crystal	case	theory	remark	result
amorphous In-Zn mixed oxide with a molar In-to-Zn ratio of 5:1	O atom (bonded to 3 In and 1 Zn; 2.60 Å from the defect) at an O vacancy holding two H (charge 0; as two H on metals; the missing O was bonded to 3 In; nearest metals In at 2.0 Å, In at 2.3 Å, In at 2.5 Å, Zn at 2.9 Å and In at 3.4 Å)	HSE06 on r2SCAN geometries	such values missed their lab check; a learned potential made the glass	C_Q(¹⁷O) 1.05 MHz
amorphous multicomponent oxide with In, Ga and Zn cations in a mole ratio of 1:4:1	O atom (bonded to 1 In and 2 Ga at 1.83 to 2.29 Å), melt-quench model no. 4, without defects	r2SCAN	such values missed their lab check; a learned potential made the glass; the sign means little, as η is near 1	C_Q(¹⁷O) 5.47 MHz; EFG tensor asymmetry 0.98
amorphous multicomponent oxide with In, Ga and Zn cations in a mole ratio of 1:2:1	O atom (bonded to 2 Ga and 1 Zn; 3.48 Å from the defect) at an O vacancy (charge +2; the missing O was bonded to 1 In, 1 Ga and 1 Zn; nearest metals Zn at 2.4 Å, Ga at 2.8 Å, In at 2.9 Å, Ga at 3.1 Å and Ga at 3.2 Å)	LAK on r2SCAN geometries	such values missed their lab check; a learned potential made the glass	C_Q(¹⁷O) 4.15 MHz
amorphous In-Zn mixed oxide with a molar In-to-Zn ratio of 2:1	O atom (bonded to 3 In at 2.07 to 2.17 Å), melt-quench model no. 6, without defects	HSE06 on r2SCAN geometries	such values missed their lab check; a learned potential made the glass	C_Q(¹⁷O) 6.04 MHz